hybrid DFT (HSE06) predicts that titanium replacing silicon paired with a vacancy on the carbon sublattice in 4H-SiC in P6_3mc (4H polytype, charge +1, spin 1/2, on the hexagonal site of C and the quasi-cubic site of Si, about Cs symmetry, nucleus: Si with 4 C at 1.88 to 1.93 Å, 4.79 Å from the atom with the most spin) has a spin density integrated over the atom's Voronoi cell of 0.018 electrons, a N_s↑ − N_s↓ in the atom's PAW sphere of 0.002 electrons, a l = 1 component of the spin population in the atom's PAW sphere of 0.008 electrons and a N_d↑ − N_d↓ in the atom's PAW sphere of 0.003 electrons.
hybrid DFT (HSE06) gives a boron substitutional paired with cobalt at an interstitial site in diamond cubic Si in Fd-3m (charge 0, spin 1, about C3v symmetry, nucleus: Co with 1 B at 2.17 Å and 9 Si at 2.44 to 2.79 Å, part of the defect and with the most spin) a spin density integrated over the atom's Voronoi cell of 1.791 electrons, a N_s↑ − N_s↓ in the atom's PAW sphere of 0.008 electrons, a l = 1 component of the spin population in the atom's PAW sphere of 0.010 electrons and a N_d↑ − N_d↓ in the atom's PAW sphere of 1.779 electrons.